Calculated properties

Within PET-MAD-S 1.6 (machine-learned potential), Sn2GeSi (C2/m) (+1.5% biaxial strain in the (100) plane) is found to have a ΔE vs. the undeformed cell of 4.767 meV atom⁻¹ and a mean biaxial stress (tension positive) of 1.765 GPa.

An atomically thin sheet of BiSbTe₃ was studied in DFT (PBE), where its calculated direct band gap equals 1.020 eV.